Simulation summary

gas-phase dissociation ZnMe2(SMe2)⁻ (in loosely held pieces) → ZnMe(SMe2)⁻ (as loosely held pieces) + CH3 by ωB97M-V//ωB97X-D3(BJ) (remark: not checked against measurements; the ion is at best metastable; a dipole-bound anion wouldn't show in this basis) -> energy change on dissociation at 0 K 2.35 eV
polar orthorhombic HfO₂ doped with 6.25% La (cation-site basis) with both compensating (1.56%) and uncompensated (1.56%) vacancies on the O sites, fully relaxed, one Hf₃₀La₂O₆₂ special quasirandom structure (SQS), single-domain, x_1 along the long axis and x_3 along P, with P referenced to fluorite by PBEsol (remark: not checked against measurements; the gap is narrow, which makes responses unsure) -> elastic constant C11 352 GPa, elastic constant C22 359 GPa, elastic constant C33 355 GPa, elastic constant C23 121 GPa, elastic constant C13 110 GPa, elastic constant C12 139 GPa